formula & system & method & remark & result \\
\hline
reaction SiH₃N(CH₃)₂* → SiH₂N(CH₃)₂* + H* on Si-terminated CoSi₂(111) precovered with 3.6 CO per nm² & lateral cell area: 1.12 nm² & optB88-vdW//rev-vdW-DF2 & the same calculation in rev-vdW-DF2 missed its lab check on clean surfaces' barriers; any barrier to entering the layer is left out & ETS − E(gas-phase reactant) -0.40 eV \\
AlCl₃* → AlCl₂* + Cl* step on NiAl(110) with Al/Ni termination and a dmap precoverage of 2.4 nm⁻² & 1.64 nm² cell, dmap: 1-dimethylamino-2-propoxide & optB88-vdW//rev-vdW-DF2 & the same calculation in rev-vdW-DF2 missed its lab check on clean surfaces' barriers; the layer has a lower arrangement that the search missed; the saddle has no imaginary mode on a rigid slab; the layer rearranges into a higher form than its reference, and a lower one may exist; any barrier to entering the layer is left out & ETS − E(gas-phase reactant) -2.13 eV \\
CH₃CH₂OH(ads) → CH₃CHOH(ads) + H(ads) on Rh(111) at a F precoverage of 9.9 nm⁻² & lateral cell area: 1.01 nm² & optB88-vdW//rev-vdW-DF2 & the same calculation in rev-vdW-DF2 missed its lab check on clean surfaces' barriers; any barrier to entering the layer is left out & ETS − E(gas-phase reactant) -0.75 eV \\
the reaction Ir(cod)(Cp)* → Ir(cyclo[CCHCHCHCH])(cod)* + H* on Ir(211) precovered with 7.7 O per nm² & 1.82 nm² cell, cod: 1,5-cyclooctadiene & optB88-vdW//rev-vdW-DF2 & the same calculation in rev-vdW-DF2 missed its lab check on clean surfaces' barriers; the barrier may be too low, as DFT didn't follow the whole path; any barrier to entering the layer is left out & ETS − E(gas-phase reactant) -1.54 eV \\
reaction Mo(CH2CHCH2)Cp(CO)2* → Mo(CH2CHCH2)Cp(CO)* + CO* on Mo(321) precovered with 10.8 H per nm² & lateral cell area: 1.67 nm² & r2SCAN+rVV10//rev-vdW-DF2 & the same calculation in rev-vdW-DF2 missed its lab check on clean surfaces' barriers; the saddle has no imaginary mode on a rigid slab & ETS − E(gas-phase reactant) -3.20 eV; coverage-induced shift of the transition-state energy from its clean-surface value, both relative to the gas phase 2.65 eV \\
the reaction Ta(CH3)3Cl2* → Ta(CH3)2Cl2* + CH3* on Al-terminated Al3Ta(110) precovered with 17.2 Al per nm² & 1.4 nm² cell & RPBE//rev-vdW-DF2 & DFT didn't follow the whole path & ETS − E(gas-phase reactant) 1.44 eV \\
the reaction Si2H6* → SiH3SiH2* + H* on Si-terminated TaSi2(10-12) precovered with 7.9 Br per nm² & 1.53 nm² cell & rev-vdW-DF2 & this method missed its lab check on clean surfaces' barriers; the layer has a lower arrangement that the search missed; the saddle has no imaginary mode on a rigid slab; the surface itself rearranges; the layer rearranges into a higher form than its reference, and a lower one may exist; may include a further rebuilding of the surface; DFT didn't follow the whole path & ETS − E(gas-phase reactant) 0.73 eV \\
HCOOH(ads) → CHOH(ads) + O(ads) on Ru(0001) at a Cl precoverage of 5.9 nm⁻² & lateral cell area: 1.02 nm² & RPBE//rev-vdW-DF2 & any barrier to entering the layer is left out & ETS − E(gas-phase reactant) 1.34 eV \\
reaction SiHCl3* → SiCl3* + H* on Si-terminated PtSi(011) (axes b < a < c) precovered with 3.8 CH3 per nm² & lateral cell area: 1.58 nm² & RPBE//rev-vdW-DF2 & - & ETS − E(gas-phase reactant) 0.50 eV; coverage-induced shift of the transition-state energy from its clean-surface value, both relative to the gas phase -0.07 eV \\
bond scission in MoCl₄* giving MoCl₃* + Cl* on Si-terminated tetragonal MoSi₂(112) after adsorption of an additional 16.9 Si atoms nm⁻² & lateral cell area: 1.24 nm² & RPBE//rev-vdW-DF2 & the layer has a lower arrangement that the search missed; the surface itself rearranges; counts from the reactant's rearranged layer; the barrier may be too low, as DFT didn't follow the whole path & ETS − E(gas-phase reactant) -0.83 eV \\
reaction SiH3CH3* → SiH2CH3* + H* on Si-terminated IrSi(011) (axes b < a < c) precovered with 4.4 PF3 per nm² & lateral cell area: 1.57 nm² & r2SCAN+rVV10//rev-vdW-DF2 & the same calculation in rev-vdW-DF2 missed its lab check on clean surfaces' barriers; any barrier to entering the layer is left out & ETS − E(gas-phase reactant) -0.23 eV \\
reaction Ti(CH3CH(CH3)O)4* → Ti(CH3CH(CH3)O)3* + CH3CH(CH3)O* on Si-terminated C54-TiSi2(111) precovered with 7.7 CH3 per nm² & lateral cell area: 1.82 nm² & RPBE//rev-vdW-DF2 & the surface itself rearranges; the layer rearranges into a higher form than its reference, and a lower one may exist; a lower path, on which other bonds change too, may exist & ETS − E(gas-phase reactant) 5.55 eV \\